{"compound": "Hg3Zn3S4Se2", "space_group": "P3m1, #156", "system": "-0.75% uniaxial strain along [11-20]", "method": "HSE06", "mean lateral strain ε_lat [%]": 0.235}
{"compound": "Ga5Al2Sb7", "space_group": "I-4m2", "system": "-2.4% uniaxial strain along [001]", "method": "HSE06", "mean lateral strain ε_lat [%]": 0.769}